Simulation summary

MACE-MPA-0 (machine-learned potential) predicts that orthorhombic InGaAlAs3 (No. 20) has a ΔE_f of -0.34 eV/atom.
vdW-DF-cx gives trigonal Ta2Nb4C3N3 (No. 156) a ΔE_f of -0.99 eV/atom.